First-principles data

orthorhombic Hf₂SnO₆ (space group Pnnm, #58) by r2SCAN -> ρ 8.49 g cm⁻³, formation energy with respect to competing phases 30 meV per atom, cohesive energy 6.80 eV per atom
Cr3Ge (space group Pm-3n), no spin by r2SCAN -> ρ 8.08 g cm⁻³, cohesive energy 3.50 eV per atom, DOS at the Fermi level 0.72 per eV per atom [experiment: Cr3Ge (cubic, Pm-3n): density 7.68 g/cm³ (theoretical)]
K3MnSbCO3 (space group P21) by r2SCAN -> ρ 3.01 g cm⁻³, formation energy with respect to competing phases 55 meV per atom, cohesive energy 4.13 eV per atom
tetragonal RbZnScF₆ (space group P4/nmm, #129) by r2SCAN -> ρ 3.79 g cm⁻³, formation energy with respect to competing phases 32 meV per atom, cohesive energy 4.72 eV per atom